Calculated properties

[r2SCAN] B27 SiTi, partner: Al(001): r2SCAN work of adhesion to Al(001) = 1.94 J m-2